DFT results

amorphous In-Ga-Zn oxide (In:Ga:Zn = 3:1:2), O atom (bonded to 3 In and 1 Zn at 1.95 to 2.29 Å), defect-free, quenched sample 7
functional: r²SCAN
remark: such values missed their lab check; a learned potential made the glass
¹⁷O C_Q: -1.94 MHz
asymmetry η_Q of the quadrupole coupling tensor: 0.49

amorphous InGaZnO_x (In/Ga/Zn molar ratio 2/1/2), O atom (bonded to 3 Zn at 1.93 to 1.97 Å), pristine structure from quench run 4
functional: LAK on r2SCAN geometries
remark: such values missed their lab check; a learned potential made the glass
¹⁷O C_Q: 3.51 MHz

amorphous InGaZnO₄ with a low mass density of 5.53 g cm⁻³, O atom (bonded to 1 In, 1 Ga and 1 Zn; 2.91 Å from the defect) at interstitial H (charge -1; as H on metal; nearest metals Zn at 1.6 Å, Zn at 1.7 Å, Zn at 2.9 Å, Zn at 3.1 Å and In at 3.3 Å)
functional: r²SCAN
remark: such values missed their lab check; a learned potential made the glass; usually not the lowest form at this charge
¹⁷O C_Q: 4.16 MHz
asymmetry η_Q of the quadrupole coupling tensor: 0.26

amorphous InGaZnO_x (In/Ga/Zn molar ratio 3/1/1), O atom (bonded to 2 In and 2 Ga; 3.80 Å from the defect) at an O vacancy holding two H (charge +2; as one H on metal and a hydroxyl; the missing O was bonded to 1 In and 3 Zn; nearest metals In at 2.0 Å, Zn at 2.1 Å, Zn at 2.3 Å, Zn at 2.8 Å and Zn at 3.1 Å)
functional: r²SCAN
remark: such values missed their lab check; a learned potential made the glass
¹⁷O C_Q: 3.83 MHz
asymmetry η_Q of the quadrupole coupling tensor: 0.22

amorphous InGaZnO_x (In/Ga/Zn molar ratio 1/4/1), O atom (bonded to 1 In and 2 Ga; 2.72 Å from the defect) at an O vacancy (charge 0; the missing O was bonded to 1 In and 2 Ga; nearest metals In at 1.1 Å, Ga at 1.5 Å, Ga at 3.2 Å, Ga at 3.3 Å and Ga at 3.4 Å)
functional: LAK on r2SCAN geometries
remark: such values missed their lab check; a learned potential made the glass; includes a lasting rearrangement of the glass
¹⁷O C_Q: 5.47 MHz

amorphous gallium zinc oxide with an atomic Ga:Zn ratio of 2:1, O atom (bonded to 3 Ga; 3.28 Å from the defect) at an O vacancy (charge +2; the missing O was bonded to 3 Ga; nearest metals Ga at 2.0 Å, Ga at 2.2 Å, Ga at 2.4 Å, Zn at 3.1 Å and Ga at 3.1 Å)
functional: r²SCAN
remark: such values missed their lab check; a learned potential made the glass
¹⁷O C_Q: 4.75 MHz
asymmetry η_Q of the quadrupole coupling tensor: 0.60

amorphous InGaZnO_x (In/Ga/Zn molar ratio 1/1/4), O atom (bonded to 1 In, 1 Ga and 2 Zn; 3.28 Å from the defect) at an O vacancy (charge 0; the missing O was bonded to 1 In, 1 Ga and 1 Zn; nearest metals Ga at 1.4 Å, Zn at 1.5 Å, In at 2.8 Å, Ga at 3.3 Å and Zn at 3.5 Å)
functional: r²SCAN
remark: such values missed their lab check; a learned potential made the glass
¹⁷O C_Q: -3.55 MHz
asymmetry η_Q of the quadrupole coupling tensor: 0.32

amorphous In-Ga oxide (In:Ga = 2:1), O atom (bonded to 3 In; to 3 In and 1 Ga without the defect; 2.51 Å from the defect) at an O vacancy holding two H (charge 0; as two H on metals; the missing O was bonded to 4 In; nearest metals In at 2.1 Å, In at 2.2 Å, In at 2.6 Å, In at 2.6 Å and In at 3.5 Å)
functional: r²SCAN
remark: such values missed their lab check; a learned potential made the glass
¹⁷O C_Q: 3.83 MHz
asymmetry η_Q of the quadrupole coupling tensor: 0.68

amorphous InGaZnO_x (In/Ga/Zn molar ratio 4/2/3), O atom (bonded to 2 In and 1 Zn at 2.02 to 2.14 Å), pristine structure from quench run 2
functional: HSE06 on r2SCAN geometries
remark: such values missed their lab check; a learned potential made the glass
¹⁷O C_Q: 3.29 MHz

amorphous In-Zn oxide (In:Zn = 1:1), O atom (bonded to 1 In and 3 Zn; 3.02 Å from the defect) at interstitial H (charge -1; as a hydroxyl; nearest metals Zn at 2.5 Å, In at 2.6 Å, In at 2.7 Å, Zn at 2.8 Å and In at 2.8 Å)
functional: HSE06 on r2SCAN geometries
remark: such values missed their lab check; a learned potential made the glass; it may ionize in a larger cell; metals trap two of the electrons, and in HSE06 such forms are almost never as stable as charge +1; includes a lasting rearrangement of the glass; the sign means little, as η is near 1
¹⁷O C_Q: 1.96 MHz

amorphous In-Ga-Zn oxide (In:Ga:Zn = 1:3:2), O atom (bonded to 1 Ga and 2 Zn; 3.19 Å from the defect) at an O vacancy (charge +2; the missing O was bonded to 3 Ga; nearest metals Ga at 1.9 Å, Ga at 1.9 Å, Ga at 2.4 Å, Zn at 2.7 Å and Zn at 3.1 Å)
functional: HSE06 on r2SCAN geometries
remark: such values missed their lab check; a learned potential made the glass
¹⁷O C_Q: 4.56 MHz

amorphous indium zinc oxide with an atomic In:Zn ratio of 1:2, O atom (bonded to 1 In and 3 Zn at 1.94 to 2.17 Å), pristine structure from quench run 2
functional: HSE06 on r2SCAN geometries
remark: such values missed their lab check; a learned potential made the glass
¹⁷O C_Q: 1.61 MHz

amorphous In2O3, O atom (bonded to 4 In at 2.12 to 2.52 Å), defect-free, quenched sample 4
functional: LAK on r2SCAN geometries
remark: such values missed their lab check; a learned potential made the glass
¹⁷O C_Q: -3.40 MHz

amorphous InGaZnO_x (In/Ga/Zn molar ratio 10/1/1), O atom (bonded to 3 In; 2.63 Å from the defect) at interstitial H (charge -1; as H on metal; nearest metals In at 1.8 Å, In at 2.1 Å, In at 2.8 Å, In at 2.8 Å and In at 2.8 Å)
functional: LAK on r2SCAN geometries
remark: such values missed their lab check; a learned potential made the glass; usually not the lowest form at this charge; the sign means little, as η is near 1
¹⁷O C_Q: -4.28 MHz

amorphous InGaZnO_x (In/Ga/Zn molar ratio 2/1/1), O atom (bonded to 2 In and 1 Ga at 1.86 to 2.15 Å), pristine structure from quench run 4
functional: HSE06 on r2SCAN geometries
remark: such values missed their lab check; a learned potential made the glass
¹⁷O C_Q: 5.42 MHz

amorphous InGaZnO_x (In/Ga/Zn molar ratio 2/1/3), O atom (bonded to 3 In and 1 Zn; 3.03 Å from the defect) at an O vacancy holding two H (charge 0; as two H on metals; the missing O was bonded to 1 In and 2 Zn; nearest metals Zn at 2.2 Å, In at 2.2 Å, Zn at 2.4 Å, In at 2.9 Å and Zn at 3.2 Å)
functional: HSE06 on r2SCAN geometries
remark: such values missed their lab check; a learned potential made the glass
¹⁷O C_Q: 2.70 MHz

amorphous indium gallium oxide with an atomic In:Ga ratio of 3:1, O atom (bonded to 2 In and 1 Ga; 3.44 Å from the defect) at an O vacancy (charge 0; the missing O was bonded to 2 In and 1 Ga; nearest metals Ga at 1.6 Å, In at 2.2 Å, In at 2.6 Å, Ga at 3.0 Å and In at 3.6 Å)
functional: LAK on r2SCAN geometries
remark: such values missed their lab check; a learned potential made the glass
¹⁷O C_Q: 5.04 MHz

amorphous InGaZnO_x (In/Ga/Zn molar ratio 4/1/1), O atom (bonded to 3 In and 1 Ga at 2.03 to 2.39 Å), pristine structure from quench run 4
functional: HSE06 on r2SCAN geometries
remark: such values missed their lab check; a learned potential made the glass
¹⁷O C_Q: 1.61 MHz

amorphous InGaZnO_x (In/Ga/Zn molar ratio 3/2/1), O atom (bonded to 1 In and 3 Ga; to 1 In and 2 Ga without the defect; 3.09 Å from the defect) at interstitial H (charge -1; as H on metal; nearest metals Ga at 1.6 Å, In at 2.5 Å, In at 2.7 Å, Ga at 3.2 Å and Ga at 3.3 Å)
functional: r²SCAN
remark: such values missed their lab check; a learned potential made the glass; usually not the lowest form at this charge; includes a lasting rearrangement of the glass
¹⁷O C_Q: -2.89 MHz
asymmetry η_Q of the quadrupole coupling tensor: 0.20

amorphous InGaZnO_x (In/Ga/Zn molar ratio 1/1/2), O atom (bonded to 1 In, 1 Ga and 2 Zn; 3.46 Å from the defect) at an O vacancy holding one H (charge +1; as H on metal; the missing O was bonded to 3 In and 1 Zn; nearest metals Zn at 1.9 Å, In at 2.2 Å, In at 2.3 Å, In at 2.7 Å and Zn at 3.6 Å)
functional: r²SCAN
remark: such values missed their lab check; a learned potential made the glass; includes a lasting rearrangement of the glass
¹⁷O C_Q: -1.77 MHz
asymmetry η_Q of the quadrupole coupling tensor: 0.62

amorphous InGaZnO_x (In/Ga/Zn molar ratio 2/2/1), O atom (bonded to 1 In, 2 Ga and 1 Zn at 1.87 to 2.30 Å), pristine structure from quench run 3
functional: r2SCAN with semicore states
remark: such values missed their lab check; a learned potential made the glass
¹⁷O C_Q: -2.64 MHz

amorphous InGaZnO_x (In/Ga/Zn molar ratio 1/3/6), O atom (bonded to 1 In, 1 Ga and 2 Zn; 2.85 Å from the defect) at an O vacancy holding one H (charge -1; as H on metal; the missing O was bonded to 1 In, 2 Ga and 1 Zn; nearest metals Ga at 1.7 Å, Ga at 1.7 Å, Zn at 1.9 Å, In at 2.6 Å and Ga at 3.2 Å)
functional: LAK on r2SCAN geometries
remark: such values missed their lab check; a learned potential made the glass; metals trap two of the electrons, and in HSE06 such forms are almost never as stable as charge +1
¹⁷O C_Q: 3.07 MHz

amorphous indium zinc oxide with an atomic In:Zn ratio of 2:1, O atom (bonded to 3 In and 1 Zn at 2.08 to 2.19 Å), pristine structure from quench run 1
functional: LAK on r2SCAN geometries
remark: such values missed their lab check; a learned potential made the glass
¹⁷O C_Q: 1.31 MHz

amorphous gallium zinc oxide with an atomic Ga:Zn ratio of 1:1, O atom (bonded to 1 Ga and 3 Zn; 3.98 Å from the defect) at interstitial H (charge -1; as a hydroxyl; nearest metals Ga at 2.4 Å, Ga at 2.5 Å, Zn at 2.5 Å, Ga at 2.7 Å and Ga at 2.9 Å)
functional: r²SCAN
remark: such values missed their lab check; a learned potential made the glass; metals trap two of the electrons, and in HSE06 such forms are almost never as stable as charge +1; includes a lasting rearrangement of the glass
¹⁷O C_Q: 2.19 MHz
asymmetry η_Q of the quadrupole coupling tensor: 0.23